Task: estimate the rev-vdW-DF2 result for the reaction TiCpCl2* → TiCl2* + (Cp)* on Si/Ti-terminated C54-TiSi2(131) (axes a < b < c) (remark: the barrier may be too low, as DFT didn't follow the whole path; a much lower path may exist; DFT didn't follow the whole path).
Answer: Ti-C distance in the transition state (breaking bond) 3.28 Å, magnitude of the transition state's imaginary frequency (rigid slab) 26 cm-1, net Bader charge on the adsorbate in the transition state -0.45 e and zero-point correction to the forward barrier -0.05 eV